Simulation summary

* BiCa2Ba2SbO (space group I4mm, no. 107), electron carriers: r2SCAN with spin–orbit coupling (remark: The undoped crystal's own electrons and holes change the coefficient by 10 μV/K or more up to 10¹⁸ per cm³ at 600 K and up to 10¹⁹ at 900 K, and the second set's often at heavier doping and lower temperature too. Those values hang on the gap, and on giving electrons and holes the same relaxation time. r2SCAN usually makes a gap too narrow. HSE06 gives these bands a gap of 0.39 eV) Seebeck coefficient at 900 K (doping 1e+18 per cm³) -31 μV/K, Seebeck coefficient at 900 K (doping 1e+19 per cm³) -163 μV/K, Seebeck coefficient at 900 K (doping 1e+20 per cm³) -121 μV/K
* Sr2AlCO3F5 (space group P2_1/c, no. 14), at a temperature of 300 K: DFT-r2SCAN frequency below which heat is carried (50%) 46 cm-1, frequency below which heat is carried (90%) 125 cm-1